Simulation summary

* one gallium atom on an unsupported 1T-HfSe2 monolayer with two selenium vacancies, one on each side, at the closest possible distance: RPBE on r2SCAN+rVV10 geometries (remark: not checked against measurements; may not be converged; the empty opening is metastable; assumes that the spin changes freely; leaving the opening costs more) cross-layer diffusion barrier starting at the landing site 0.42 eV
* elementary step MoI4* + * → MoI3* + I* on Mo5Si3(110) with Si termination: RPBE//rev-vdW-DF2 (remark: it probably has a faster way to split; only an estimate, as no saddle converged) activation barrier relative to the adsorbed reactant 0.61 eV, transition-state energy relative to the gas-phase reactant -1.12 eV
* hydroxylated monoclinic ZrO2(-111) surface with a bridging OH density of 4.5 nm⁻², reaction O-Zr(NMe2)3* + OH → O-Zr(NMe2)2(OH)* + NMe2 (ligand's substitution by a radical; following O-H* + Zr(NMe2)4 → O-Zr(NMe2)3* + HNMe2; the grafted Zr is bonded to two O of the surface), 1.33 nm² cell: HSE06-D3(BJ)//r2SCAN+rVV10 (remark: not checked against measurements) reaction energy ΔE, separated reactants → separated products -1.76 eV
* Li_Zr in a-Ru50Zr50, mean over sites: DFT (r2SCAN) (remark: not checked against measurements; a learned potential made the glass; some hops end in hardly any well; only 1 site gave a value; sites were chosen for an easy hop of the host's atom) jump barrier into an adjacent zirconium vacancy 0.17 eV
* titanium aluminum nitride (Ti2AlN) (P63/mmc), vacancy-mediated migration of silver, on Al's site, paired with a vacancy of Al: optB86b-vdW on r2SCAN geometries (remark: not checked against measurements) E_b(solute–vacancy), with E_b > 0 for attraction -0.04 eV
* near-interface Si dangling bond with two O and one Si back-bonds at SiO2 on Si(001) (model 2), 0.9 Å into the amorphous SiO2 from interface 1, total charge +1, reaction: Si-H → bare Si + H on a nearby anion: HISS (remark: one path at one site in one model; the same calculation in HSE06 missed its lab check) ΔE_TS vs. neutral passivated site and a hole at the Si valence band maximum 2.52 eV, product-state energy relative to the isolated neutral passivated site and a hole at the top of the Si valence band 2.27 eV
* Si (Fd-3m) with Be on 0.781% of the Si sites (3.9×10²⁰ cm⁻³), periodic array of neutral dopants, at the undoped r2SCAN lattice, no spin-orbit coupling: TASK on r2SCAN geometries (remark: the same calculation in HSE06 missed its lab check) hole optical mass from rigid-band filling of the pure host to the same carrier concentration 0.332 m0, unscreened plasma energy of the undoped host in the rigid-band approximation at the same hole concentration 1.79 eV
* Si(100)-(2×1), with one F on each dimer atom, etch step (*Si)2SnF2 → the surface without it + SnF2(g) (SnF2 leaving; once the site has reacted with 1 F2; Sn in place of the reacting Si atom), 1.18 nm² cell: RPBE//r2SCAN+rVV10 (remark: not checked against measurements; the product is barely a minimum) reaction energy, products adsorbed (before desorption) 0.52 eV
* ordered Ga0.125Al0.875N (Cm), Br_N defect, an ordered alloy, on the 4b site with 3 Al + 1 Ga neighbours at a mean 1.90 Å: hybrid DFT (HSE06) PL band width W(300 K) for hole capture by the +1 state 0.73 eV
* wurtzite AlN with Zn on 12.5% of the cation sites and W on 4.17% of the cation sites, stress-free, one quasi-random Al40Zn6W2N48 cell, lowest unconstrained path found for polarization reversal in 48 formula units: DFT (LDA) (remark: not checked against measurements) activation barrier for ferroelectric switching 87.7 meV per formula unit
* 2H-WSe2 (space group P63/mmc) with Br replacing 2.08% of the Se atoms (6.7×10²⁰ cm⁻³), bulk layered crystal, periodic array of neutral dopants, at the undoped r2SCAN+rVV10 lattice: r2SCAN+rVV10 (remark: not checked against measurements; rough, as the carriers share unlike valleys) mean linear eigenstrain of the cell -0.063 %, eigenstrain along the c axis -0.053 %, in-plane lattice strain (⊥ c) on relaxing the cell -0.068 %, ratio of linear lattice strain to dopant concentration, ε/N -0.94 Å^3, calculated band gap change due to dopant-induced lattice strain alone -0.002 eV
* substitutional Cl at the O site in a-InGaZnO with In:Ga:Zn = 1:1:2, at an O site originally bonded to In at 2.04 Å, Zn at 2.07 Å, Zn at 2.10 Å, In at 2.17 Å: HSE06 (relaxed in HSE06) (remark: a learned potential made the glass; not checked against measurements; one site in one model; one of its charges may have a lower form; includes a lasting rearrangement of the glass) (+1/−1) defect level below the bottom of the conduction band -0.53 eV
* amorphous In-Ga oxide (In:Ga = 2:1), O atom (bonded to 2 In and 1 Ga at 1.87 to 2.19 Å), defect-free, quenched sample 5: HSE06 on r2SCAN geometries (remark: such values missed their lab check; a learned potential made the glass) ¹⁷O QCC (C_Q) 4.66 MHz
* initially bare α-MoO3(010), after replacing 3.1 O per nm² by S, 1.29 nm² cell: r2SCAN+rVV10 (remark: the slab may be too thin) VBM of the upper half of the slab vs. vacuum -7.80 eV, E_CBM − E_vac for the slab's top half -5.89 eV
* A-La2O3, Sb_La defect, net spin 1 μB at charge -1 and 0 μB at charge -2, in a metastable form at charge -2: DD-r2SCAN (remark: one charge is never the lowest (negative U); such barriers missed their lab check, and real ones can be far lower) classical barrier to electron trapping by the defect in charge state -1, from configuration-coordinate curves 0.03 eV, Marcus-theory energy barrier to electron capture, initial charge -1 0.05 eV
* single bismuth adatom at an A-type step, with its square microfacet, on Rh(111): RPBE (remark: the same calculation in r2SCAN+rVV10 missed its lab check on metal adatoms) adatom adsorption energy at the lower step edge, referenced to the isolated atom (negative if bound) -4.390 eV